Calculated properties

With MACE-MPA-0 (machine-learned potential), we obtain for the neutral sulfur self-interstitial (S_i) in Mg2STe (R3m) (64-atom cell, μi = μi(pure element)) a formation enthalpy of 0.40 eV.